Simulation summary

When the (10-11) surface of Ir2PdSn4 (space group R-3m) (3.6 Å film) is calculated with r2SCAN+D3(BJ)-ATM, the density of states within about 0.2 eV of the Fermi level is 0.760 states/eV per atom.
When neutral interstitial F in CuF3 (space group Im-3) (32-atom cell, F-rich growth conditions) is calculated with r2SCAN (remark: doubtful: the cells may differ in a second way, such as a distortion that only some of them made, so their differences needn't come from the stated change), the formation energy is 1.77 eV.
When a Cd dopant on an Ag site in SrScAgTe3 (space group P21/m) (1 in every 4 substituted) is calculated with r2SCAN+D3(BJ), the substitution energy is 0.50 eV.
When a (11-20) slab of YHfPt4Ga2 (space group P-6m2) (10.7 Å slab) is calculated with r2SCAN+SOC, the work function is 4.33 eV.
We ran r2SCAN on neutral interstitial N in Ga3NAsSb (space group Cm) (supercell size: 36 atoms) and found that its largest shift of a host atom is 1.033 Å.
We ran r2SCAN+SOC on Au2AgIn (space group I-4m2) and found that its density of states within about 0.2 eV of the Fermi level is 0.283 states/eV per atom and its mean Fermi velocity is 11.03 10⁵ m/s.
We ran HSE06 on a P dopant on a S site (site 2 of 2) in BaLaMn2S5 (space group P4/mmm) (1 in every 20 substituted) (remark: not the ground state) and found that its density of states within about 0.4 eV of the Fermi level is 0.133 states/eV per atom, its spin polarisation near the Fermi level is 94.16 %, its net spin moment of the cell is 35 μB and its largest spin moment on one atom is 4.247 μB.
When a Re dopant on a Si site in fluorite-type CoSi2 (space group Fm-3m) (1 in every 16 substituted) is calculated with rev-vdW-DF2, the density of states within about 0.4 eV of the Fermi level is 0.318 states/eV per atom.
We ran revTPSS on a neutral Nb vacancy (next to 1 C and 5 N) in Nb3CN2 (space group Cmc21) (24-atom supercell, referenced to the pure elements) (remark: doubtful: it includes the strain energy of another functional's geometry) and found that its formation energy is 3.52 eV.
When Y4AgZn (space group P4/mmm) is calculated with rev-vdW-DF2, the density of states within about 0.2 eV of the Fermi level is 1.396 states/eV per atom.
When Ti2Pt9Pd (space group P4/mmm) is calculated with HISS, the density of states within about 0.4 eV of the Fermi level is 0.511 states/eV per atom.
We ran HSE06 on neutral Cd on the Zn site (site 2 of 2) in MgCdZn4O6 (space group P3) (36-atom supercell, referenced to the pure elements) (remark: doubtful: it includes the strain energy of another functional's geometry) and found that its formation energy is 1.52 eV.
When a neutral Sr vacancy in Sr2AuBi (space group P4/mmm) (supercell size: 32 atoms) is calculated with r2SCAN, the mean outward shift of the defect site's first shell of neighbours is 0.178 Å and the largest shift of a host atom is 0.477 Å.
We ran r2SCAN-L on a Sc dopant on a vanadium site in scheelite-type YVO4 (1 in every 4 substituted) and found that its net spin moment of the cell is 2 μB and its largest spin moment on one atom is 0.513 μB.
We ran PET-MAD-S 1.6 (machine-learned potential) on a Hf dopant on a vanadium site in Ta5VSn2 (space group P-4m2) (1 in every 4 substituted) and found that its substitution energy is -0.36 eV.
When the (11-20) surface of Y2CF2 (space group P-3m1) (5.4 Å film) is calculated with WC, the ionization potential is 2.42 eV.